Computed values

With PET-OMat-S (machine-learned potential), we obtain for Mo3W5 in Cmmm a formation energy of 0.0 eV per atom.
Calculations on LiCuSc2Te4 in I-42m with DFT-PBEsol yield a formation energy of -0.7 eV per atom.
Calculations on CaTl2GeSe4 in I-42m with r2SCAN+rVV10 yield a formation energy of -0.9 eV per atom.
Calculations on HfPt2Ag in I4/mmm with AM05 yield a formation energy of -0.8 eV per atom.
Calculations on ZrTi2Ru3 in P4/mmm with optB88-vdW (remark: doubtful: it includes the strain energy of another functional's geometry) yield a formation energy of -0.7 eV per atom.
Calculations on Au2ZnSiSe4 in I-4 with DFT (r2SCAN) yield a formation energy of -0.3 eV per atom.
Calculations on CdGaSbSe in R3m with AM05 (remark: doubtful: it includes the strain energy of another functional's geometry) yield a formation energy of -0.4 eV per atom.
Calculations on Pd4CuGaAs in P4/mmm with DFT-PBEsol yield a formation energy of -0.4 eV per atom.
With AM05, we obtain for CuNiSn4 in P4/mmm a formation energy of -0.1 eV per atom.
With DFT-PBEsol, we obtain for SrAgLiSi2 in I-4m2 a formation energy of -0.4 eV per atom.
With MS-B86bl, we obtain for ordered Hg0.5Zn0.5Se in Cm (remark: doubtful: it includes the strain energy of another functional's geometry) a formation energy of -0.4 eV per atom.
Calculations on Mg2ScNbO6 in R3 with WC (remark: doubtful: it includes the strain energy of another functional's geometry) yield a formation energy of -3.1 eV per atom.
With DFT-PBEsol, we obtain for NbV2MoB4 in Amm2 a formation energy of -0.8 eV per atom.
Calculations on MgCuP in P4/nmm with WC (remark: doubtful: it includes the strain energy of another functional's geometry) yield a formation energy of -0.5 eV per atom.
Calculations on Ga4As3Bi in Amm2 with DFT-PBEsol yield a formation energy of -0.2 eV per atom.
With hybrid DFT (HSE06), we obtain for MoRhPt in I4mm (remark: doubtful: it includes the strain energy of another functional's geometry) a formation energy of -0.3 eV per atom.
Calculations on HfW2Si2C5 in R3m with r2SCAN+SOC yield a formation energy of 0.2 eV per atom.
Calculations on Mg5ZnS3Se3 in R3 with DFT (r2SCAN) yield a formation energy of -1.4 eV per atom.
Calculations on Ta2WTi2C5 in P3m1 with rSCAN (remark: doubtful: it includes the strain energy of another functional's geometry) yield a formation energy of -0.3 eV per atom.
With DFT-PBEsol, we obtain for Cd2SnGeP4 in I-4 a formation energy of -0.1 eV per atom.
With DFT-PBEsol, we obtain for Al3PAsSb in Cm a formation energy of -0.3 eV per atom.
When Au5Sn (R32) is measured, the formation enthalpy is -34.8 kJ/mol, or -0.0601 eV/atom (ζ′, hcp). With DFT (r2SCAN), we obtain for zeta′-Au5Sn a formation energy of 0.0 eV per atom.
With r2SCAN+rVV10, we obtain for Bi2Sb2S3Te3 in R-3m (remark: doubtful: it includes the strain energy of another functional's geometry) a formation energy of -0.3 eV per atom.
Calculations on LaAuTe2 in C2/m with r2SCAN+D4 (remark: doubtful: it includes the strain energy of another functional's geometry) yield a formation energy of -1.1 eV per atom.